At the r2SCAN + harmonic transition-state theory level, O(i) diffusion in Ti2AlC in No. 194 (in the slowest direction, along [001]) (remark: not checked against measurements; one saddle of the network is mostly a move of host atoms, with an assumed prefactor; reaching this path from the most stable site may cost more) shows a log10 of the diffusivity in m²/s (100 °C) of -66.6, a log10 of the diffusivity in m²/s (400 °C) of -39.4, a log10 of the diffusivity in m²/s (800 °C) of -26.9, an activation energy of diffusion (Arrhenius slope at 400 °C) of 4.50 eV and a log10 of the diffusion prefactor D0 in m²/s (400 °C) of -5.7.